Simulation summary

Ni$_3$Sn$_4$ (C2/m, no. 12), (010) surface, terminated by Ni$_3$Sn$_4$ over Ni$_3$Sn$_4$
functional: r2SCAN meta-GGA
outward displacement of the outermost Ni atoms relative to the slab centre: -0.15 Å